Calculations on K2PdAs2 [No. 63] with HSE yield a calculated direct band gap of 1.60 eV.
Calculations on TiSb2O6 [No. 146] with r2SCAN+rVV10 yield a calculated direct band gap of 2.81 eV.
With r²SCAN, we obtain for KAu(IO3)4 [No. 5] a calculated direct band gap of 2.76 eV.
With HSE, we obtain for PmNbO4 [No. 15] (remark: 4f levels left out) a calculated direct band gap of 5.35 eV.